We ran DFT-HSE06 on RbH$_2$S$_3$ in C2, no. 5 and found that its calculated band gap is 3.15 eV.
We ran DFT-HSE06 on CsBeNbSe$_4$ in I$\bar{4}$, no. 82 and found that its calculated least direct gap is 2.35 eV and its calculated band gap with spin-orbit coupling is 2.34 eV.
We ran DFT-r2SCAN on Pr$_2$CuGe$_6$H$_4$ in C2/m, no. 12 and found that its volume is 17.0 Å³ per atom.
We ran DFT-r2SCAN on Zn2GaPN4 in Pm and found that its bulk modulus is 195 GPa.
When NiPtTe$_2$ in R3m, no. 160 is calculated with r2SCAN+rVV10, the net moment is 0.00 μB per atom.
We ran r2SCAN+D4 on NdSiC6 in P6/mmm and found that its energy of formation is -0.17 eV per atom.
We ran r2SCANh on Ag24TaO4(PO4)7 in I23 and found that its energy of formation is -1.26 eV per atom.
When Sc$_6$Ni$_{12}$IrPt$_3$Si$_7$ in R3m, no. 160 is calculated with DFT-r2SCAN, the bulk modulus is 183 GPa.
We ran r2SCAN with the RPA's correction on V$_{\mathrm{O}}$ (q = 0) in TaSbO$_5$ in Cc, no. 9 and found that its energy of a vacancy of O with the RPA's correction is 2.89 eV.
When normal spinel Mg2SnO4 in Fd-3m (gap: HSE06, wavelength: 589, thickness: 500) is calculated with r2SCAN with independent particles and HSE06's gap, at long wavelengths, the long-wave refractive index by independent particles is 1.82 and the long-wave birefringence by independent particles is 0.000.
We ran DFT-r2SCAN on La$_2$ScZr$_4$S$_{10}$ in C2/m, no. 12 and found that its bulk modulus is 92 GPa.
We ran DFT-r2SCAN on YGe$_6$Te$_2$ in R$\bar{3}$m, no. 166 and found that its energy of formation is -0.40 eV per atom.